{"formula": "AgCu2", "case": "(11-20) film, about 8 Å thick ({211} on the underlying cubic axes)", "xc": "hybrid DFT (HSE06)", "density of states N(E) averaged over approximately EF ± 0.2 eV [states/eV per atom]": 0.207}
{"formula": "CaAg2In", "sg": "P6_3/mmc", "case": "(10-10) surface plane, 4.1 Å film", "xc": "hybrid DFT (HSE06)", "remark": "doubtful", "density of states N(E) averaged over approximately EF ± 0.2 eV [states/eV per atom]": 0.364}
{"formula": "NiAgCu2In2", "sg": "P3m1", "case": "(11-20) surface plane, 6.6 Å film", "xc": "HISS", "remark": "doubtful", "density of states N(E) averaged over approximately EF ± 0.2 eV [states/eV per atom]": 0.299}
{"formula": "La2PtPd", "case": "(11-20) film, about 8 Å thick ({110} on the underlying cubic axes)", "xc": "SOGGA", "density of states N(E) averaged over approximately EF ± 0.2 eV [states/eV per atom]": 0.685}
{"formula": "SnSi3CGe3", "sg": "Amm2", "xc": "DFT (LDA)", "density of states N(E) averaged over approximately EF ± 0.2 eV [states/eV per atom]": 0.246}
{"formula": "In2GaTe3", "sg": "C2/m", "case": "(100) surface, 6.4 Å film", "xc": "DFT-PBEsol", "density of states N(E) averaged over approximately EF ± 0.2 eV [states/eV per atom]": 0.483}
{"formula": "ordered Zr0.75Ti0.25Te2", "sg": "R-3m", "case": "sheet, 1 layer", "xc": "r2SCAN+SOC", "remark": "doubtful", "density of states N(E) averaged over approximately EF ± 0.2 eV [states/eV per atom]": 0.242}
{"formula": "SrCu2As2", "case": "(100) film, about 11 Å thick (on the ordered crystal's own axes), with Ag for the outermost Cu", "xc": "hybrid DFT (HSE06)", "density of states N(E) averaged over approximately EF ± 0.2 eV [states/eV per atom]": 0.251}
{"formula": "V3W6Cr2", "sg": "C2/m", "case": "(110) surface plane, 12.7 Å film", "xc": "DFT (r2SCAN)", "density of states N(E) averaged over approximately EF ± 0.2 eV [states/eV per atom]": 0.630}
{"formula": "CaMgAuIn", "sg": "C2/m", "case": "(110) surface, 12.4 Å film", "xc": "r2SCAN+SOC", "density of states N(E) averaged over approximately EF ± 0.2 eV [states/eV per atom]": 0.531}
{"formula": "Mg3HfAu4", "sg": "P4/mmm", "case": "(110) surface plane, 9.1 Å film", "xc": "DFT (r2SCAN)", "remark": "doubtful", "density of states N(E) averaged over approximately EF ± 0.2 eV [states/eV per atom]": 0.521}
{"formula": "Ru2CoNi2Al5", "sg": "P4mm", "case": "(110) surface plane, 6.2 Å film", "xc": "DFT (LDA)", "density of states N(E) averaged over approximately EF ± 0.2 eV [states/eV per atom]": 0.595}
{"formula": "TiNi2Al5", "sg": "I4/mmm", "xc": "DFT (LDA)", "density of states N(E) averaged over approximately EF ± 0.2 eV [states/eV per atom]": 0.311}
{"formula": "SrLa2", "sg": "I4/mmm", "case": "(110) surface, 13.2 Å film", "xc": "r2SCAN+SOC", "remark": "doubtful", "density of states N(E) averaged over approximately EF ± 0.2 eV [states/eV per atom]": 1.399}
{"formula": "Au8Ag3", "sg": "C2/m", "case": "(100) surface plane, 4.4 Å film", "xc": "DFT-PBEsol", "density of states N(E) averaged over approximately EF ± 0.2 eV [states/eV per atom]": 0.287}
{"formula": "LaIr2PdAl4", "sg": "R-3m", "case": "(10-10) surface plane, 4.9 Å film", "xc": "hybrid DFT (HSE06)", "remark": "doubtful", "density of states N(E) averaged over approximately EF ± 0.2 eV [states/eV per atom]": 0.356}